r2SCAN meta-GGA gives an O atom (bonded to 3 In and 1 Zn at 2.09 to 2.18 Å) in a-InGaZnO (In:Ga:Zn = 3:2:1) (pristine, quenched model 8) (remark: such values missed their lab check; a learned potential made the glass) a ¹⁷O quadrupolar coupling constant C_Q of 2.40 MHz and a quadrupole asymmetry parameter η of 0.82.
HSE06 hybrid DFT predicts that an O vacancy with added H near the Al₂O₃/GaN(0001) interface (Al₂O₃/GaN interface #1 (Ga-polar, (0001)), 2.7 Å on the amorphous Al₂O₃ side) (remark: one site in one model; the passivant doesn't stay bonded at the defect; its depth differs with its charge) has a M_tot (spin) for charge state +3 of 0.00 Bohr magnetons, a minimum bond length at the H atom (H–O bond), charge state +3 of 0.963 angstrom and an IAO charge of the H atom, charge state +3 of 0.40 e.
HSE06-D3(BJ) on r2SCAN+rVV10 geometries predicts that an AP-stacked heterobilayer of GaSe-structured InS over SnSe₂ with the AbC BaaB stacking sequence (site letters run upward, cations lowercase and anions uppercase, layers constrained to equal in-plane lattice constants) (remark: not checked against measurements; sensitive to the layer spacing, which this method didn't relax) has an energy relative to AbC AccA stacking of 3.06 meV per unit cell.
r2SCAN meta-GGA gives a Ga atom (bonded to 4 O; 3.60 Å from the defect) at an O vacancy (charge 0; the missing O was bonded to 3 In; nearest metals In at 1.4 Å, In at 2.1 Å, In at 2.2 Å, Ga at 3.1 Å and Zn at 3.3 Å) in a-InGaZnO (In:Ga:Zn = 2:3:1) (remark: such values missed their lab check; a learned potential made the glass) a ⁷¹Ga QCC (C_Q) of -13.7 MHz and a quadrupole asymmetry parameter η of 0.57.
GGA-PBEsol gives the band of the Ti-Cl stretch of Cl bonded to Ti (mixed with the Ti-Cl stretch of Cl bonded to Ga and Ti; Zn-O stretch of OH bonded to two Zn; the lower in wavenumber of 2 such; one mode per cell) at the reacting site after the step O-H* + TiCl4 → O-TiCl3* + HCl on amorphous InGaZnO4 with 6.9 OH per nm² (1.2 nm² cell) (remark: one small patch, and a learned potential made the glass; the product may have lower forms) a d_avg of the bonds involved in the stretching mode of 2.298 angstrom.
PBEsol on HSE06 geometries predicts that Ir on Si's site in 4H-SiC (space group P63mc) (4H polytype, charge -2, spin 3/2, on the hexagonal site of Si, about C3v symmetry, nucleus: Si with 4 C at 1.83 to 1.90 Å, 3.07 Å from the atom with the most spin, mean of 6 alike) has an atomic spin population (Voronoi partitioning) of 0.051 electrons.
PBEsol on HSE06 geometries predicts that Cr at the Ti position in rutile (TiO₂) (charge +1, spin 1/2, about C1 symmetry, nucleus: O with 1 Cr at 1.62 Å and 2 Ti at 2.22 Å, 1.62 Å from the atom with the most spin) has a ¹⁷O Fermi contact term of 4.89 MHz, a ¹⁷O anisotropic HFCC A_aniso (A∥ = A_iso + 2A_aniso) of 3.05 MHz, a ¹⁷O quadrupolar coupling constant CQ of -0.78 MHz and an atomic spin population (Voronoi partitioning) of -0.067 electrons.
HSE06 on r2SCAN geometries predicts that a Zn atom (bonded to 4 O; 3.16 Å from the defect) at interstitial H (charge -1; as H on metal; nearest metals Ga at 1.6 Å, Ga at 2.4 Å, Zn at 3.0 Å, Zn at 3.2 Å and Zn at 3.3 Å) in non-crystalline Ga-Zn oxide of metal composition Ga:Zn = 1:2 (remark: such values missed their lab check; a learned potential made the glass; usually not the lowest form at this charge; includes a lasting rearrangement of the glass) has a C_Q (e²qQ/h) of ⁶⁷Zn of 15.4 MHz.
HSE06 hybrid DFT gives Gd at the Zn position in sphalerite ZnTe (remark: a charge may not be stable; this method missed its lab check) a lower end of the stable charge-state range of -1 e.
PBEsol on r2SCAN geometries predicts that Mg dissolved in TiSi₂ (space group Cmcm) (chemical potentials bounded by the elemental phases or spontaneous vacancy formation, competing compounds not considered) (remark: the same calculation in r2SCAN missed its lab check) has an equilibrium activation energy for diffusion by the Si vacancy mechanism, relative to its most stable site (Ti-rich limit) of 0.71 eV and a Q (V_Si mechanism, equilibrium, Si-rich, from the most stable site) of 1.72 eV.
binary-encounter-Bethe (BEB) theory on G0W0 levels//ωB97X-D3(BJ) gives gaseous TaF3(OH) (name: trifluoro(hydroxo)tantalum) (remark: not checked against measurements) a total electron-impact ionization cross section at 70 eV of 9.35 Å², a total electron-impact ionization cross section at 100 eV of 9.80 Å², a total electron-impact ionization cross section at 200 eV of 8.75 Å², a total electron-impact ionization cross section at 500 eV of 5.66 Å² and a total electron-impact ionization cross section at 1000 eV of 3.57 Å².
GGA-PBEsol predicts that the band of the symmetric Si-O stretch of O bonded to two Si (mixed with the motion of the slab's own bonds; rock of CH2 bonded to C and Si; one mode per cell) at the reacting site before the step O-H* + O-Si(nPr)Cl2* → (O)2Si(nPr)Cl* + HCl (earlier: Si(nPr)Cl3 binds at O-H and loses Cl as HCl) on amorphous SiO2 with 4.1 OH per nm² (1.5 nm² cell) (remark: such values missed their lab check in r2SCAN+rVV10; one small patch, and a learned potential made the glass; less sure, as it couples to atoms that were held) has a harmonic frequency ω of 697 cm-1.
r2SCAN meta-GGA gives an O atom (bonded to 1 In and 2 Ga; 3.12 Å from the defect) at interstitial H (charge +1; as a hydroxyl; nearest metals Ga at 2.3 Å, Ga at 2.5 Å, In at 2.5 Å, Ga at 2.6 Å and Ga at 3.0 Å) in non-crystalline In-Ga oxide of metal composition In:Ga = 1:5 (remark: not checked against measurements; a learned potential made the glass; without the cell's charged background, about 0.2 eV higher per unit of positive charge; with the core hole its sign may differ) an initial-state O 1s core-level shift (CLS) from the mean O binding energy in the defect-free film of -0.42 eV and a ΔEB(O 1s, initial state) with respect to the same site in the defect-free cell of -0.14 eV.
HSE06 ΔSCF on r2SCAN geometries gives an O atom (of a hydroxyl; neighbours Zn at 2.04 Å (which has 4 O), Ga at 2.13 Å (6 O), In at 2.47 Å (5 O); H at 0.971 Å; 0.97 Å from the defect) at interstitial H (charge -1; as a hydroxyl; nearest metals Zn at 2.4 Å, Ga at 2.4 Å, In at 2.7 Å, Zn at 2.8 Å and Zn at 2.8 Å) in a-InGaZnO (In:Ga:Zn = 1:3:2) (remark: a learned potential made the glass; metals trap two of the electrons, and in HSE06 such forms are almost never as stable as charge +1; without the cell's charged background, about 0.2 eV higher per unit of positive charge) a XPS chemical shift ΔEb of the O 1s level relative to its mean in the defect-free film of 1.10 eV.
transition-state theory with Eckart tunneling on ωB97M-V//ωB97X-D3(BJ) gives the gas-phase ligand exchange Rh(hfac)(CO)2 + Zn(C2H5)2 → Rh(C2H5)(CO)2 + Zn(C2H5)(hfac) (hfac: hexafluoroacetylacetonate) (remark: not checked against measurements) a log10(k∞/k_coll) at 100 °C of -8.9, a log10(k∞/k_coll) at 200 °C of -8.5, a log10(k∞/k_coll) at 300 °C of -8.2 and a log10(k∞/k_coll) at 400 °C of -8.0.
RPBE on r2SCAN geometries gives the recoil ejection of GeCl from the surface of Si₀.₅Ge₀.₅(100)-(2×1) with one H on each dimer atom, then H replaced by Cl at 4.9 per nm² (kick along the outward normal to the group GeCl as a whole, which has 2 Ge-Si and 1 Ge-Ge bonds to the surface and whose Ge lies 2.10 Å below the highest atom, 1.22 nm² cell at 0 K) (remark: not checked against measurements) an energy to remove a neutral GeCl fragment to infinity without any relaxation of 4.25 eV.
GGA-PBEsol predicts that a single Na adatom on Si(100)-(2×1), with one OH and one H on each dimer, and every OH on the same side of the row (remark: the same calculation in r2SCAN+rVV10 missed its lab check on metal adatoms) has an energy change on adsorbing an isolated atom on the surface (negative if bound) of -1.853 eV.
HSE06 hybrid DFT predicts that Rh at the Zr position in baddeleyite (ZrO₂) (charge +2, spin 3/2, about C1 symmetry, nucleus: O with 3 Zr at 2.06 to 2.14 Å, 5.25 Å from the atom with the most spin) (remark: a lower, rearranged state exists) has an oxygen-17 hyperfine interaction tensor eigenvalue closest to zero of 0.40 MHz, a ¹⁷O principal hyperfine coupling constant (middle by magnitude) of 0.73 MHz, a ¹⁷O HFC principal value Aii (greatest in magnitude) of -9.17 MHz and a core-polarization contribution to the ¹⁷O isotropic hyperfine coupling constant of 2.79 MHz.
r2SCAN+rVV10 predicts that the Mo monomer on Al(111) with a quarter of the first-layer atoms replaced by Mg (remark: not checked against measurements; the adatom is metastable, as it's lower once it enters or rearranges the surface; a lower route may have been missed; functionals disagree on its spin; the added element's arrangement is assumed) has an Ea for exchange with a surface atom of 0.555 eV.
PW6B95-D3(BJ)//ωB97X-D3(BJ) predicts that the gas-phase abstraction Mo((CH3)3CN)2Cl2 + SiCl3 → Mo((CH3)3CN)2Cl + SiCl4 (remark: the same calculation in ωB97M-V missed its lab check on activation energies) has an enthalpy barrier at 298 K with respect to the free reactants on the doublet potential energy surface of -7.2 kJ/mol.
HSE06 hybrid DFT predicts that Lu on Hf's site next to Ti on Hf's site in monoclinic HfO2 (space group P21/c) (charge +2, spin 3/2, about C1 symmetry, nucleus: Ti with 7 O at 1.83 to 2.21 Å, part of the defect, 2.12 Å from the atom with the most spin) has an atomic spin population (Voronoi partitioning) of -0.057 electrons, a PAW-sphere s spin population of the atom of -0.003 electrons, a p-projected spin magnetization within the atom's PAW sphere of -0.005 electrons and an integrated d spin density inside the atomic PAW sphere of -0.055 electrons.
r2SCAN meta-GGA gives the W-H pair (W_Hf–Hᵢ) in ordered Hf₀.₅Zr₀.₅O₂ (space group Pc) (M_tot = 2 μ_B at q = -1, M_tot = 1 μ_B at q = -2, metastable state at q = -2) (remark: the host also self-traps holes; such barriers missed their lab check, and real ones can be far lower) a classical barrier for hole capture at charge state -2 (configuration-coordinate diagram) of 2.39 eV.
r2SCAN+rVV10 predicts that the band of the symmetric C-H stretch of CH3 bonded to In (2 modes per cell) at the reacting site after the step InMe3 → InMe2* + Me* on clean Ru(0001) surface (1.0 nm² per periodic cell) (remark: such values missed their lab check in r2SCAN+rVV10; the product may have lower forms) has an intensity-weighted centroid of the harmonic frequencies of 3014 cm-1, a band position with Morse anharmonic correction of 2885 cm-1 and a harmonic frequency with H replaced by D of 2156 cm-1.
rev-vdW-DF2//r2SCAN+rVV10 predicts that the etch step *Re + *O → ReO(g) (the Re is an adatom, and takes O from the terrace) on Re(0001) with 1.0 O per nm² on its terrace (1.05 nm² cell) (remark: not checked against measurements) has an activation energy barrier of 1.55 eV and an activation energy of the reverse reaction, measured from an intermediate of 0.59 eV.
DFT-LDA predicts that a two-layer SnSSe on ZrS₂ heterostructure in the AbC CaB stacking, with Se-Sn-S sequence from the bottom in the top layer (site letters run upward, cations lowercase and anions uppercase, layers constrained to equal in-plane lattice constants) (remark: not checked against measurements) has a ΔE relative to AbC AbC stacking of 68.31 meV per unit cell, a perpendicular distance between facing atomic planes of neighbouring layers of 3.442 angstrom and a change in electrostatic potential from the bottom vacuum to the top vacuum of -74.6 mV.
r2SCAN ΔSCF gives an O atom (neighbours Ga at 1.84 Å (which has 4 O), Ga at 1.90 Å (5 O), In at 2.39 Å (5 O)) in a-InGaZnO (In:Ga:Zn = 1:2:1) (pristine, quenched model 6) (remark: not checked against measurements; a learned potential made the glass) a XPS chemical shift ΔEb of the O 1s level relative to its mean in the defect-free film of -0.18 eV.
TASK gives an O vacancy near the interface of GeO2 on Ge(110) (4.4 Å into the amorphous GeO2 from interface 1, at a site bonded to 2 Ge) (remark: one site in one model; one charge is only metastable; the same calculation in HSE06 missed its lab check) an E(+2/+1) − EV, with EV of Ge of -0.49 eV, an E(+2/0) − EV, with EV of Ge of -0.99 eV and an E(+1/0) − EV, with EV of Ge of -1.48 eV.
HSE06 hybrid DFT predicts that an interstitial K atom in luzonite Ga₀.₇₅Al₀.₂₅As (ordered structure, atoms exchanged with the bulk elements) (remark: a lower state may be missing; not checked against measurements) has an energy of defect formation with the Fermi level at the gap centre of 2.73 eV, a thermodynamically stable charge state at EF = E_VBM + Eg/2 of 1 e and an E_f(q = +1, EF = E_VBM) of 1.89 eV.
HSE06 hybrid DFT gives the Se_N substitutional at a three-Ga-backed N dangling-bond site near a SiO₂/polar-face GaN interface (depth 1.0 Å in the GaN, N-polar (0001̄) face against SiO₂, interface 2) (remark: one site in one model; shallow levels aren't counted; includes a wider rearrangement of the stack; its depth differs with its charge) a q(EF = E_VBM), GaN of 2 e and a stable charge state for the Fermi level at the GaN conduction band minimum of 0.00 e.
r2SCAN meta-GGA predicts that Rh diffusion via vacancies in Ni₂Si (space group Pnma) (substitutional on the Ni site, paired with a Ni vacancy, b < a < c setting) (remark: not checked against measurements) has a solute–vacancy binding enthalpy at 0 K (positive when the pair is bound) of 0.14 eV.
r2SCAN meta-GGA gives an O atom (bonded to 4 In; 3.17 Å from the defect) at an O vacancy holding one H (charge +1; as H on metal; the missing O was bonded to 3 In and 1 Zn; nearest metals In at 2.2 Å, In at 2.3 Å, Zn at 2.7 Å, In at 2.7 Å and Zn at 3.6 Å) in a-InGaZnO (In:Ga:Zn = 10:1:1) (remark: not checked against measurements; a learned potential made the glass; without the cell's charged background, about 0.2 eV higher per unit of positive charge; with the core hole its sign may differ) an initial-state O 1s core-level shift (CLS) from the mean O binding energy in the defect-free film of 0.20 eV and a ΔEB(O 1s, initial state) with respect to the same site in the defect-free cell of -0.06 eV.
r2SCAN + T-matrix and Boltzmann transport gives N at the Se position in zinc-blende ZnSe (defect charge -1, conc. 1E20 cm-3, temp. 300 K, relaxation-time approx., w/o free-carrier scattering) (remark: this method missed its lab check on dopants that give free carriers; the defect's scattering is probably a little low) a 50% accumulation frequency of the lattice thermal conductivity of 1.3 THz and a phonon mean-free-path threshold below which 50% of heat conduction occurs of 140 nm.